1. Nb<sub>2</sub>Ba<sub>2</sub>Se<sub>2</sub>OF<sub>2</sub> [I4/mmm]: DFT-PBEsol C<sub>44</sub> 44.39 GPa, ν<sub>VRH</sub> 0.280, longitudinal wave velocity of the polycrystalline aggregate 4.662 km s⁻¹, v<sub>t</sub> (polycrystal) 2.579 km s⁻¹, Debye temperature from elastic constants 320.9 K
2. ordered HfS<sub>1.25</sub>Te<sub>0.75</sub> [Pm], +1.6% axial strain in the [100] direction: r2SCAN+D3(BJ) lattice parameter a 6.578 Å, cell parameter along the b axis 3.749 Å, c-axis length 12.76 Å, mass density 6.642 g cm⁻³, average distance from each atom to its closest neighbor 2.623 Å, minimum distance from Te to its nearest neighbors 2.881 Å
3. In<sub>6</sub>NP<sub>4</sub>As [P3m1], P = 0.5 GPa: DFT (r2SCAN) lowest zone-center optical phonon frequency (negative if imaginary) 32.11 cm^-1
4. NiNbGe [F-43m]: MACE-MPA-0 (machine-learned potential) Voigt–Reuss–Hill shear modulus 66.97 GPa, Young's modulus (Voigt–Reuss–Hill average) 177.4 GPa, C<sub>11</sub> 250.1 GPa, C<sub>12</sub> 127.1 GPa, C<sub>44</sub> 70.89 GPa, ν<sub>VRH</sub> 0.324
5. ordered Al<sub>0.25</sub>In<sub>0.75</sub>Te [Pm-3m]: hybrid DFT (HSE06) theoretical band gap 0.00 eV
6. MoCoRh5Ge [Pmmm]: DFT-PBEsol Debye temperature from elastic constants 466.6 K
7. CuAlS<sub>2</sub> (copper aluminum disulfide) [P-4m2]: AFQMC E<sub>coh</sub> 4.316 eV atom⁻¹
8. AgNaY<sub>2</sub>S<sub>4</sub> [Pm]: hybrid DFT (HSE06) theoretical band gap 3.19 eV
9. Al<sub>3</sub>PtZr<sub>2</sub> [Cmmm]: r2SCAN+SOC atomic volume 17.5 Å^3/atom
10. Sn<sub>2</sub>Sc [Cmcm]: hybrid DFT (HSE06) ΔE<sub>f</sub> -0.50 eV atom⁻¹
11. HgAgNaGeSSe<sub>3</sub> [P1], -1% (010) biaxial strain: DFT (r2SCAN) lowest zone-center optical phonon frequency (negative if imaginary) 24.67 cm^-1
12. K2HfTeO6 [Fm-3m], -2.4% uniaxial strain along [001]: DFT (r2SCAN) energy difference ΔE with respect to the unstrained lattice 9.232 meV per atom, longitudinal stress in uniaxial tension (+) or compression (−) -9.964 GPa